Calculations on a neutral vacancy on the W sublattice (VW) in a sheet of WS2 (tungsten disulfide) (36-atom host supercell, W-rich regime) with PBE yield a formation energy E_f of 6.51 eV.
With PBEsol, we obtain for a neutral Si-on-Mn antisite in Li2MnSiO4 [Fmm2] (32-atom cell, from the pure elements) a formation energy E_f of 1.85 eV.
With r2SCAN, we obtain for a neutral vacancy on the Zr sublattice (VZr) (next to 2 S and 4 Se) in ordered ZrSnS1.5Se2.5 [P1, No. 1] (vs. pure elements, 24 atoms/cell) (remark: doubtful: it includes the strain energy of another functional's geometry) a formation energy E_f of 7.33 eV.
With SCAN, we obtain for a neutral vacancy on the Al sublattice (VAl) (next to 1 N and 3 O) in Al3NO3 [R-3m, No. 166] (vs. pure elements, 28 atoms/cell) (remark: doubtful: it includes the strain energy of another functional's geometry) a formation energy E_f of 10.94 eV.